DFT results

Compound	Symmetry	Method	H-s PDOS at EF [per eV per atom of any kind]
KPd2H2 (potassium palladium hydride)	P-3m1, no. 164	r²SCAN	0.049
NaPd2H2 (sodium palladium hydride)	P-3m1, no. 164	r²SCAN	0.041
LuRuCdH6 (lutetium ruthenium cadmium hydride)	F-43m, no. 216	r²SCAN	0.077
YRuZnH6 (yttrium ruthenium zinc hydride)	F-43m, no. 216	r²SCAN	0.097
LiHf3H8 (lithium hafnium hydride)	Pm-3m, no. 221	r²SCAN	0.007
K2LiMgH6 (potassium lithium magnesium hydride)	Fm-3m, no. 225	r²SCAN	0.272